With r²SCAN+rVV10, we obtain for AlSeF (P-6m2) a calculated density of 3.71 g/cm^3, a formation energy ΔE_cp relative to the most competing phases of 303 meV atom⁻¹ and an E_coh of 4.43 eV per atom.
With rev-vdW-DF2, we obtain for SrPtN (P4/mmm) a calculated density of 8.70 g/cm^3 and a N(E_F) of 0.336 per eV per atom.